formula  case  functional  remark  NQCC C_Q for ¹⁷O [MHz]
a-InGaZnO4 at a low density of 4.75 g/cm³  O atom (bonded to 2 In and 1 Ga; 3.94 Å from the defect) at an O vacancy holding one H (charge +1; as H on metal; the missing O was bonded to 3 In; nearest metals In at 2.2 Å, In at 2.2 Å, In at 3.0 Å, Zn at 3.2 Å and In at 3.7 Å)  LAK on r²SCAN geometries  such values missed their lab check; a learned potential made the glass  3.88
amorphous In-Zn-O with In:Zn = 5:1  O atom (bonded to 3 In at 2.03 to 2.07 Å), sample 2, generated by quenching, no defect introduced  HSE06 on r²SCAN geometries  such values missed their lab check; a learned potential made the glass  5.68